Formula; Space group; Case; experimental value; Method; Remark; Result
SrNiGa₆; P4/mmm, #123; cell parameters taken from CaNiGa₆; -; HSE06; -; theoretical bandgap energy 0.00 eV
MgAu₂Al; Fm3̄m, #225; -; -; LDA; -; "D(E) averaged from about 0.2 eV below to about 0.2 eV above EF 0.264 states/eV per atom; mean Fermi velocity ⟨vF⟩ 13.27 10⁵ m/s"
A15 Zr₃Au; Pm3̄n, #223; -; band gap 0 eV (a metal, no gap); HSE06; -; theoretical bandgap energy 0.00 eV
Mg₂CdZnSe₄; I4̄2m, #121; -; -; PET-OMat-S (machine-learned potential); -; frequency of the lowest Γ-point optical mode (negative values denote imaginary frequencies) 61.85 1/cm
HgCN₂; P2₁/c, #14; -; -; HSE06+BSE; -; "binding energy E_bind of the lowest momentum-direct exciton 0.596 eV; BSE refractive index at 589 nm 2.272"
Hf₃Zr₃PtNi; R3, #146; -; -; optPBE-vdW; -; formation energy from the elements -0.31 eV atom⁻¹
V₂Ni₁₂Si₇; P3̄, #147; -; -; PBEsol; -; average volume per atom 11.5 A^3/atom
As₃InS₆; Cmc2₁, #36; -; -; PET-MAD-S 1.6 (machine-learned potential); -; "Voigt–Reuss–Hill shear modulus 5.87 GPa; VRH Young's modulus 15.42 GPa; isotropic Poisson ratio (VRH) 0.314; longitudinal acoustic velocity (polycrystalline average) 2.511 km s⁻¹; transverse acoustic velocity vT in polycrystalline form 1.308 km s⁻¹; ΘD (elastic) 147.6 K"
Sr₃In₂O₅Se; P4/mmm, #123; -; -; PBEsol; -; bulk modulus B0 85 GPa
Mg₄WTe₃O₁₆; C2, #5; -3% biaxial (001) strain at constant perpendicular cell length; -; RS-DDH; -; theoretical minimum direct energy gap 5.330 eV
C₁₄H₄S₁₂; P1̄, #2; ε_[010] = +3%, uniaxial; -; rVV10; -; theoretical minimum direct energy gap 0.974 eV
C₃S₈; P1̄, #2; pressure: 3 GPa; -; rVV10; without LO-TO splitting; highest Γ-point phonon frequency 1405 1/cm
Ca₂Rh₃Pt; R3̄m, #166; pressure: 2.5 GPa; -; optB88-vdW; -; theoretical bandgap energy 0.00 eV
TaPd6Zn; P4/mmm; -; -; LDA; -; D(E) averaged from about 0.2 eV below to about 0.2 eV above EF 0.432 states/eV per atom
NbMn₃Te₄; P4̄3m, #215; -; -; LDA; -; "D(E) averaged from about 0.2 eV below to about 0.2 eV above EF 1.062 states/eV per atom; spin polarization near the Fermi level -39.15 %; highest spin magnetic moment among all atomic sites 3.512 μB"
Ba₂Ag₄InGe₃; P4̄m2, #115; -; -; r2SCAN; -; "stiffness matrix element C33 87.10 GPa; stiffness matrix element C44 32.49 GPa; isotropic Poisson ratio (VRH) 0.307; longitudinal acoustic velocity (polycrystalline average) 3.631 km s⁻¹; transverse acoustic velocity vT in polycrystalline form 1.917 km s⁻¹; ΘD (elastic) 221.3 K"
Ge₅Si₁₀C; P3m1, #156; -; -; HSEsol; -; D(E) averaged from about 0.4 eV below to about 0.4 eV above EF 0.030 states/eV per atom
Rh₇Ag; Fm3̄m, #225; -; -; r2SCAN; -; "mass per unit volume 12.19 g/cm3; average nearest-neighbour interatomic distance 2.712 angstrom; lattice constant a 7.670 angstrom; mean Rh-site bond distance (CN = 12) 2.712 angstrom"
TaPt₄Al₅; P4/mmm, #123; -; -; HSE06; doubtful: it includes the strain energy of another functional's geometry; formation energy from the elements -0.95 eV atom⁻¹
K₂TaBr₆; Fm3̄m, #225; -; -; HSE06; -; D(E) averaged from about 0.2 eV below to about 0.2 eV above EF 0.914 states/eV per atom
Pb₂NbIrO₆; P4/mmm, #123; P4/mmm ordered phase, 67% dissimilar pairs; -; CHGNet 0.3.0 (machine-learned potential); -; ΔE vs. Fm3̄m order 36.88 meV/atom
SrCu₂GeO₄; P3₂21, #154; -; -; PBEsol; -; theoretical minimum direct energy gap 0.674 eV
Ba₂Ag₄Sn₂SeS₅Te₂; P1, #1; -; -; PBEsol; -; orientationally averaged effective hole mass (harmonic average) 0.478 m0
Al2Se3; Pna21; at 1.5 GPa; Al2Se3 (α) at ambient pressure: density 3.91 g/cm³; r2SCAN; -; "lattice constant a 6.425 angstrom; cell length b 11.13 angstrom; cell parameter along the c axis 11.88 angstrom; mass per unit volume 4.551 g/cm3; average nearest-neighbour interatomic distance 2.407 angstrom; d_min(Se–first shell) 2.343 angstrom"
IrNi₂Cu₂Al₅; P4mm, #99; -; -; r2SCAN; -; D(E) averaged from about 0.2 eV below to about 0.2 eV above EF 0.253 states/eV per atom
Hf2OsPdP2; P-4m2; -; -; r2SCAN; -; average volume per atom 17.8 A^3/atom
CsSbN₂; Fd3̄m, #227; pressure: 2 GPa; -; r2SCAN; -; theoretical bandgap energy 0.72 eV
ZnSiO₃; Pmma, #51; -; -; HSE06; -; theoretical minimum direct energy gap 4.601 eV
CaAg₂Ge₂; I4/mmm, #139; biaxially strained by +4.5% in the (001) plane; -; WC; -; D(E) averaged from about 0.2 eV below to about 0.2 eV above EF 0.314 states/eV per atom
ordered Ga₀.₅Al₀.₅Bi; Pmm2, #25; biaxially strained by +1.5% in the (001) plane; -; PET-OMat-S (machine-learned potential); -; average volume per atom 34.3 A^3/atom
BaCaRuAlO₆; F4̄3m, #216; -; -; LDA; not the ground state; "D(E) averaged from about 0.2 eV below to about 0.2 eV above EF 0.563 states/eV per atom; spin polarization near the Fermi level -0.82 %; highest spin magnetic moment among all atomic sites 0.739 μB"
TiPtNi₂Si₄; Pm, #6; -; -; r2SCAN; -; D(E) averaged from about 0.2 eV below to about 0.2 eV above EF 0.504 states/eV per atom